Calculated properties

Formula; System; Theory; Remark; Mean Be nearest-neighbour bond length [angstrom]; Displacement Δr of Be relative to the host lattice site [angstrom]; Mean NN distance dNN of the replaced atom (undoped host) [angstrom]
cubic BN (F-43m) with Be on 1.56% of the B sites (1.3×10²¹ cm⁻³); periodic array of neutral dopants, at the undoped r2SCAN lattice, site symmetry -43m; r²SCAN; not checked against measurements; 1.648; 0.00; 1.563